Calculated properties

formula & symmetry & functional & width of hyperbolic range [eV] & mean interband ε2 from 800 to 2500 nm \\
\hline
Sc$_5$Ni$_2$Te & I4/mcm & r²SCAN & 0.00 & 41 \\